Computed values

| Compound | System | Theory | Remark | Bader charge on the attacked B atom [e] | Partial charge (Bader) on the leaving N [e] |
|---|---|---|---|---|---|
| amorphous sp²-bonded BN | reaction B-N + HCl → B-Cl + H-N of one molecule with one B-N bond, at one 1.45 Å bond picked for a low transition state, with the attacked B bonded to 3 N, and the leaving N to 3 B at angles of 112° and 115° to the bond, before the molecule comes | r²SCAN+rVV10 | the glass is a bond-switching model | 2.26 | -2.27 |